Computed values

Task: estimate the r2SCAN on HSE06 geometries result for O-site N adjacent to Hf-site Ca in monoclinic HfO2 (space group P2_1/c, monoclinic) (charge -2, spin 1/2, on the O site with 4 Hf at a mean 2.20 Å, about C1 symmetry, nucleus: Ca with 6 O at 2.18 to 2.36 Å and 1 N at 2.48 Å, part of the defect, 2.48 Å from the atom with the most spin).
Answer: quadrupole coupling constant e²qQ/h of ⁴³Ca 1.78 MHz and local spin population from Voronoi analysis 0.025 electrons

Task: estimate the PBEsol on HSE06 geometries result for Sn-site Ca in cassiterite (SnO2) (charge -1, spin 1/2, about Cs symmetry, nucleus: Ca with 6 O at 2.19 to 2.37 Å, part of the defect, 2.37 Å from the atom with the most spin).
Answer: quadrupole coupling constant e²qQ/h of ⁴³Ca -3.09 MHz and local spin population from Voronoi analysis -0.004 electrons

Q: What does PBEsol on HSE06 geometries give for Al-site Ga adjacent to Al-site Ca in alpha-Al2O3 (charge 0, spin 1/2, about C1 symmetry, nucleus: Ca with 6 O at 2.08 to 2.32 Å, part of the defect, 4.13 Å from the atom with the most spin)?
A: The quadrupole coupling constant e²qQ/h of ⁴³Ca is -4.75 MHz and the local spin population from Voronoi analysis is 0.013 electrons.

Q: What does PBEsol on HSE06 geometries give for Ga-site Sc adjacent to Ga-site Ca in wurtzite GaN (space group P6_3mc, hexagonal) (charge +1, spin 1, about Cs symmetry, nucleus: Ca with 5 N at 2.20 to 2.92 Å, part of the defect, 2.25 Å from the atom with the most spin)?
A: The quadrupole coupling constant e²qQ/h of ⁴³Ca is -1.93 MHz and the local spin population from Voronoi analysis is 0.057 electrons.